| Compound | Symmetry | System | Functional | Remark | Result |
|---|---|---|---|---|---|
| monoclinic gallium sesquioxide | - | point defect Re_Ga, 4i lattice site, nearest-neighbour shell of 6 O atoms, mean separation 2.00 Å | HSE06 hybrid DFT | spin-orbit coupling matters here, and is left out; less sure for a partly filled d or f shell; the host's gap may be too narrow | ε(+2/+3) − Ev 1.06 eV; Ec − ε(+2/+3) 3.17 eV; ε(+1/+2) − Ev 1.78 eV; Ec − ε(+1/+2) 2.45 eV |
| amorphous In-Ga-Zn oxide (In:Ga:Zn = 2:1:1) | - | O atom (neighbours Zn at 2.00 Å (which has 5 O), Zn at 2.03 Å (4 O), In at 2.11 Å (5 O), In at 2.19 Å (5 O)), defect-free, quenched sample 4, 1 eV broadening, energy scale calibrated to ZnO's measured peak | LAK with a full core hole on r2SCAN geometries | such values missed their lab check; a learned potential made the glass | O K-edge XANES onset energy at σ = 0.25 Mb 531.27 eV; O K-edge XAS centroid (528–548 eV) 538.65 eV; O K-edge XAS peak position (1st of 4 peaks) 533.1 eV; O K-edge XAS peak position (peak 2 of 4) 534.8 eV; O K-edge XANES peak position (peak 3 of 4) 539.6 eV; oxygen K-edge absorption peak energy (4th of 4 peaks) 543.6 eV |
| AlMe2Cl adsorbed on bare amorphous Al2O3 | - | coverage 0.90 per nm², reacted: split into AlC2H6 (on Al and O) and Cl (on Al), 1 Al-Cl bond opened | r2SCAN+rVV10 | not checked against measurements; one small patch, and a learned potential made the glass; counts from the monomer, though the vapour can be largely dimers; other products may be lower | energy change on reactive adsorption of the gas-phase molecule (negative if exothermic) -3.29 eV |
| a-Si:H supercell of composition H₁₂Si₁₀₈ (hydrogen atomic fraction 10%) | - | reaction Si-Si + H2 → Si-H + H-Si of one molecule with one Si-Si bond, one site selected for a low TS, d(Si–Si) = 2.37 Å, neighbors: 4 Si (attacked atom), 4 Si (leaving atom), angles to the bond at the leaving atom = 84°, 121°, 131° | r2SCAN+rVV10 | not checked against measurements; a learned potential made the glass; some cells of the glass have a lower form | pre-reactive complex energy relative to the separated reactants (free molecule and empty glass) 0.22 eV |
| a-InGaZnO₄ at a low density of 4.75 g/cm³ | - | Zn atom (bonded to 4 O; to 5 O without the defect; 2.49 Å from the defect) at an O vacancy (charge 0; the missing O was bonded to 2 In, 1 Ga and 1 Zn; nearest metals Ga at 2.0 Å, Zn at 2.5 Å, In at 2.6 Å, In at 2.9 Å and Zn at 3.3 Å) | r2SCAN meta-GGA | such values missed their lab check; a learned potential made the glass; the sign means little, as η is near 1 | ⁶⁷Zn quadrupole coupling C_Q (eQV_zz/h) 39.3 MHz; asymmetry ηQ of the quadrupole coupling tensor 0.97 |
| amorphous In-Ga-Zn oxide (In:Ga:Zn = 1:1:2) | - | O atom (bonded to 1 In, 1 Ga and 1 Zn at 1.82 to 2.06 Å), defect-free, quenched sample 4 | r2SCAN with semicore states | such values missed their lab check; a learned potential made the glass | ¹⁷O quadrupolar coupling constant C_Q 4.67 MHz |
| AlN(0001) with θ(NH₂) = 0.75 and θ(NH₃) = 0.25 on top-layer Al, holding the chemisorbed fragment from N-H* + MoO₂Cl₂ → N-MoO₂Cl* + HCl | - | reaction MoO2Cl* + H2 → MoHO2* + HCl, at a gas pressure of 10 Pa, in a 1.00 nm² simulation cell | transition-state theory on r2SCAN+rVV10 | not checked against measurements; the adsorbed by-product has given its proton to another atom; the polar slab has an unscreened field; the precursor's own reaction is doubtful; the reference surface relaxed to a lower form | log10 of the net rate per site in s⁻¹ at 150 °C, for this reaction in the absence of competing ones -16.3; log10 of the net rate per site in s⁻¹ at 250 °C, for this reaction in the absence of competing ones -12.4; log10 of the net rate per site in s⁻¹ at 350 °C, for this reaction in the absence of competing ones -10.0; log10 of the net rate per site in s⁻¹ at 450 °C, for this reaction in the absence of competing ones -8.4 |
| clean (100) surface of TiN | - | reaction [C2H6N]* + RuCp2 → C5H5* + [C2H6N]Ru(C5H5) (RuCp2 = bis(cyclopentadienyl)ruthenium) at a full inhibitor layer of bis(dimethylamino)dimethylsilane (bound by SiMe2(NMe2)2 → SiC4H12N* + C2H6N*; 1.1 per nm²), less one molecule per cell,, at a gas pressure of 10 Pa, in a 1.78 nm² simulation cell | transition-state theory on r2SCAN+rVV10 | not checked against measurements; from a constrained structure, not a true saddle; the final products' energy is unknown; with estimated vibrations | log10 of the net rate per site in s⁻¹ at 150 °C, for this reaction in the absence of competing ones -40.3; log10 of the net rate per site in s⁻¹ at 250 °C, for this reaction in the absence of competing ones -32.6; log10 of the net rate per site in s⁻¹ at 350 °C, for this reaction in the absence of competing ones -27.3 |
| cubic nickel monoaluminide (NiAl) | Pm3̄m | Ge_Ni at the (110) APB, 1/2[11̄1] translation, with the structure then moved off ideal parallel to the fault plane | RPBE on r2SCAN geometries | not checked against measurements | E_seg at the site nearest the fault plane, negative for binding -0.641 eV |
| 2H-WS2 | P63/mmc | N on S's site next to a vacancy of S, 2H polytype, at the measured lattice, charge -1 | r2SCAN meta-GGA | such values missed their lab check, which had only other elements | initial-state W 4f core-level binding energy shift relative to the pristine crystal for an atom 1.6 Å from the defect center -0.47 eV; initial-state S 2p core-level binding-energy shift relative to the perfect crystal, averaged over 2 atoms 2.6 Å from the defect center -0.52 eV; tungsten 4f initial-state core-level shift (CLS) in binding energy with respect to the pristine crystal, for the one atom with the lower value among 2 inequivalent types 2.7 Å from the center of the defect -0.51 eV; W 4f BE shift vs. defect-free bulk in the initial-state approximation (single atom 2.7 Å from the defect centre, higher-valued of 2 environments at this distance) -0.43 eV; initial-state S 2p core-level binding energy shift relative to the pristine crystal for an atom 3.3 Å from the defect center -0.59 eV; initial-state S 2p core-level binding energy shift relative to the pristine crystal for an atom 3.4 Å from the defect center -0.47 eV |
| the 180° domain wall on (10-10) in wurtzite Al0.926Sc0.037B0.037N | - | the zigzag inversion boundary IDB*, one random arrangement of 216 sites | HSE06 on r2SCAN+rVV10 geometries | not checked against measurements | domain-wall energy 232 mJ/m²; mean Eb for domain wall motion by one step, wall kept flat 516 mJ/m² |
| hydrogenated amorphous silicon carbonitride (SiCN:H) with 39% H (modelled as Si36N22C28H54) | - | reaction Si-CH3 + HBr → Si-Br + CH4 of one molecule with one Si-CH3 bond, at one 1.86 Å bond picked as typical, with the attacked Si bonded to 2 N and 2 C, and the leaving C to 3 H and 1 Si at angles of 110°, 111° and 112° to the bond | rev-vdW-DF2 on r2SCAN+rVV10 geometries | barely checked against measurements; the glass is a bond-switching model; probably about 0.2 eV too low, to judge by coupled cluster on molecules | transition-state energy relative to the gas-phase molecule and pristine glass 0.94 eV; activation energy relative to the molecule's lowest-energy state next to the bond 1.22 eV |